Computed values

With r2SCAN+rVV10, we obtain for argon in an interstitial position (Ar(i)) in galena (PbS) a Bader charge of the Ar atom (defect charge 0) of -0.09 e.